Computed values

When AlAs (F-43m) is measured, the ionisation energy is 6 eV. Calculations on the (11-20) surface of wurtzite AlAs [P63mc] (12.0 Å film) with PW91 yield an IP of 5.4 eV.
Calculations on the tetragonal Ca4PSbO (100) surface [I4mm] (t_film = 4.5 Å) with DFT-LDA yield an IP of 2.3 eV.